1. HF-treated Si(111) (starting termination of one H per top Si, uptake of 3.5 HF per nm²), recoil ejection of SiH2F from the surface, single trajectory, recoil energy 4.737 eV, whole SiH2F group kicked along the outward surface normal, 1 Si–Si bond to the surface, group's Si atom 0.64 Å below the topmost atom, 1.15 nm² cell, 0 K: r²SCAN molecular dynamics E_k of SiH2F normal to the surface (t = 13.3 fs) 3.96 eV, E_k of SiH2F normal to the surface (t = 26.8 fs) 2.94 eV, E_k of SiH2F normal to the surface (t = 41.8 fs) 2.04 eV, E_k of SiH2F normal to the surface (t = 61.3 fs) 1.18 eV, E_k of SiH2F normal to the surface (t = 91.3 fs) 0.45 eV, E_k of SiH2F normal to the surface (t = 139.3 fs) 0.20 eV